Simulation summary

| Formula | Space group | Functional | Result |
|---|---|---|---|
| Ti$_4$Mn$_2$Ga$_5$ | #10 | DFT (r2SCAN) | enthalpy of formation -0.33 eV per atom |
| CeBa2Li2Se5 | No. 12 | r²SCAN+rVV10 | centre of gravity of the occupied Se 4p states with respect to the top of the valence band -1.34 eV |